compound & space group & case & method & remark & result \\
\hline
HfSiO$_4$ & I4$_1$/amd, tetragonal & titanium on the hafnium site adjacent to aluminum on the silicon site, charge +1, spin 1, about C1 symmetry, nucleus: Ti with 8 O at 1.94 to 2.35 Å, part of the defect, 4.49 Å from the atom with the most spin & DD-PBE0 on HSE06 geometries & transition-metal guests' couplings missed their lab check; the orbital term is left out, and may be large & axial component of the ⁴⁷Ti hyperfine tensor, (A∥ − a$_{iso}$)/2 0.13 MHz \\
InMe3 adsorbed on GaN(10-10), with one NH2 on each top Ga and one H on each top N & - & coverage 1.01 per nm², intact & RPBE-D3//r2SCAN+rVV10 & not checked against measurements & adsorption energy (negative if bound) -0.94 eV \\